crystal & case & theory & remark & initial-state chemical shift of the O 1s binding energy from its mean in the defect-free film [eV] & O 1s binding energy shift without final-state effects, relative to the same atom in the absence of the defect [eV] \\
\hline
amorphous InGaZnO4 (cooled at 3 K/ps) & O atom (neighbours Ga at 1.87 Å (which has 5 O), Zn at 1.95 Å (4 O), In at 2.18 Å (6 O); 3.51 Å from the defect) at an O vacancy holding one H (charge -1; as H on metal; the missing O was bonded to 1 In, 1 Ga and 1 Zn; nearest metals In at 1.7 Å, Ga at 1.8 Å, Zn at 2.1 Å, Zn at 2.8 Å and Ga at 3.1 Å) & DFT-r2SCAN & not checked against measurements; a learned potential made the glass; metals trap two of the electrons, and in HSE06 such forms are almost never as stable as charge +1; without the cell's charged background, about 0.2 eV higher per unit of positive charge; with the core hole its sign may differ & -0.17 & -0.55 \\